Calculated properties

SnAgCa2 in Amm2, orthorhombic
functional: r2SCAN
remark: doubtful: it includes the strain energy of another functional's geometry
ΔHf: -0.50 eV per atom

LiBeP in P4/nmm
functional: LDA
remark: doubtful: it includes the strain energy of another functional's geometry
ΔHf: -0.61 eV per atom

cubic PbTiO3 in Pm-3m, started as Pmmm
functional: r2SCAN
remark: doubtful: it includes the strain energy of another functional's geometry
ΔHf: -2.50 eV per atom
lab value: PbTiO3 (macedonite, P4mm): formation enthalpy = -1198.7 kJ/mol (298.15 K)

ZrSnSi2O8 in P3m1, trigonal
functional: MACE-MPA-0+D3(BJ) (machine-learned potential)
ΔHf: -2.45 eV per atom

Al9PdNiEu in P-6m2, hexagonal
functional: PBEsol
ΔHf: -0.38 eV per atom

Sc2YAlO6 in P-6m2
functional: TPSS
remark: doubtful: it includes the strain energy of another functional's geometry
ΔHf: -3.28 eV per atom

AgRbO in P4/nmm, tetragonal
functional: PBEsol
ΔHf: -0.23 eV per atom

Zr2CN in P3m1, trigonal
functional: LDA
remark: doubtful: it includes the strain energy of another functional's geometry
ΔHf: -1.61 eV per atom

CdZnO2 in Cmmm
functional: PBE
ΔHf: -1.19 eV per atom

MgSiO3 in Cm
functional: PBE+D3
remark: doubtful: it includes the strain energy of another functional's geometry
ΔHf: -2.58 eV per atom
lab value: MgSiO3 (enstatite, Pbca): formation enthalpy = -1548.9 kJ/mol, or -3.2107 eV/atom (298 K)

GaInAl2O6 in R3, rhombohedral
functional: LDA
ΔHf: -2.75 eV per atom

GeSc2Te4 in R-3m, rhombohedral
functional: PBEsol
ΔHf: -0.29 eV per atom

HfZrNbN3 in Imm2
functional: revPBE
ΔHf: -1.54 eV per atom

WSnO5 in I4mm, tetragonal
functional: PBEsol
remark: doubtful: it includes the strain energy of another functional's geometry
ΔHf: -1.65 eV per atom

Zn7S4Se3 in R3m, rhombohedral, R3m ordered phase, 14% dissimilar pairs
functional: r2SCAN
ΔHf: -0.91 eV per atom

Sr2ScTaO6 in P4/mmm
functional: WC
remark: doubtful: it includes the strain energy of another functional's geometry
ΔHf: -3.46 eV per atom

corundum-type indium oxide
functional: r2SCAN
remark: doubtful: it includes the strain energy of another functional's geometry
ΔHf: -1.85 eV per atom
lab value: formation enthalpy = -925.92 kJ/mol (α, 298 K)

CaZrO3 in P4mm
functional: SevenNet-l3i5 (machine-learned potential)
ΔHf: -3.13 eV per atom
lab value: CaZrO3 (Pnma): formation enthalpy = -1766.9 kJ/mol (298 K)

Hf6Fe16Si7 in Fm-3m
functional: PBE
ΔHf: -0.56 eV per atom

Ge3C in P-6m2, hexagonal
functional: LDA
ΔHf: 0.60 eV per atom

AlGa2P3 in Cmc2_1, orthorhombic, Cmc21 ordered phase, 56% dissimilar pairs
functional: RPBE
remark: doubtful: it includes the strain energy of another functional's geometry
ΔHf: -0.47 eV per atom

VTiC2 in P4/mmm, tetragonal
functional: PBE
remark: doubtful: it includes the strain energy of another functional's geometry
ΔHf: -0.68 eV per atom

Ni2FeMn in P4/mmm, tetragonal
functional: PBE
ΔHf: 0.00 eV per atom

PbSr2O3 in Immm, orthorhombic
functional: PBE
ΔHf: -1.96 eV per atom